Crystal & Symmetry & Method & Remark & Result \\
\hline
Sr$_{2}$Th$_{4}$H$_{13}$ & Pmmm & r2SCAN meta-GGA & - & shear modulus 39 GPa; Young's modulus 101 GPa \\
MgVBe$_{2}$ & P2/m & r2SCAN meta-GGA & - & volume 13.1 Å³ per atom \\
Mn$_{4}$Ni$_{3}$CuAs$_{4}$ & P-43m & r2SCAN meta-GGA & - & volume 15.1 Å³ per atom \\
TlLaO$_{3}$ & Pnma & G0W0 with the Wannier-Mott model (from r2SCAN) & with the binding by the Wannier-Mott model & calculated optical gap by G0W0 and the Bethe-Salpeter equation 1.95 eV; energy of the lowest direct exciton by G0W0 and the Bethe-Salpeter equation 1.95 eV \\
BaCa$_{2}$MnPHF$_{4}$ & P4/nmm & r2SCAN meta-GGA & - & bulk modulus 66 GPa \\
Ag$_{2}$PtO$_{3}$ & C2/m & r2SCAN meta-GGA & - & formation energy -0.35 eV per atom \\
2H delafossite CuCoO$_{2}$ & - & r2SCAN+U & - & shear modulus 74 GPa; Young's modulus 198 GPa \\
YBO3 & P21 & r2SCAN meta-GGA & - & magnetic moment 0.00 μB per atom \\